DFT results

formula, space group, functional, result, lab value
Ga-doped Ge (10^20.3 cm⁻³) grown at 700 °C, -, "HSE (25% exact exchange in Si, 33% in Ge) defect energies with mass action", log10 of the p-type carrier density in 1/cm³ 20.30; log10 concentration at the solubility limit (at./cm³) 20.56, -
(001) orthorhombic Al1 Ge1 Y2 surface, "Amm2, orthorhombic", PBE, γ_surf 0.90 J/m^2, -
"ZnTe, doped with 10^16.15 cm⁻³ As, grown at 550 °C with anion share 0.5", -, r²SCAN, log10 of the p-type carrier density in 1/cm³ 17.02; thermodynamic supersaturation -0.922 eV, -
Sr2Y2Cu13, R-3m, PBE, ρ_calc 5.71 g/cm³; E_coh 3.49 eV/atom; N(E_F) 0.60 per eV per atom, -
Cd2P2O7, P41212, r2SCAN, formation energy -2.09 eV/atom, -
orthorhombic Ba2 Bi3, "Immm, orthorhombic", PBE, ρ_calc 7.53 g/cm³; signed distance to the hull of all other phases (positive above) -34 meV per atom; E_coh 3.06 eV/atom; N(E_F) 0.49 per eV per atom, -
Pd3AuGa4, R3, PBE, net spin moment 0.00 Bohr magnetons per atom, -
rhombohedral Al1 Na1 O6 Ti2, "R-3, rhombohedral", r2SCAN, ρ_calc 3.79 g/cm³; signed distance to the hull of all other phases (positive above) 47 meV per atom; E_coh 6.21 eV/atom, -
Heusler ScPd2Ga, -, PBE, formation energy -0.86 eV/atom, -
silver iodide-IV, -, r²SCAN+rVV10, ρ_calc 6.27 g/cm³; signed distance to the hull of all other phases (positive above) -94 meV per atom; E_coh 2.58 eV/atom, "AgI (iodyrite, P63mc): density 5.68 g/cm³; AgI (phase not stated): cohesive energy 2.3 eV per atom"
ThPd2, Cmcm, r2SCAN, formation energy -0.88 eV/atom, -
orthorhombic P1 Sc1 Se1, "Pnma, orthorhombic", r²SCAN+rVV10, formation energy -1.45 eV/atom, -